Calculated properties

We ran DFT-LDA on LaPd3S4 (Pm-3n) and found that its spin-fluctuation repulsion parameter μₛ is 0.11.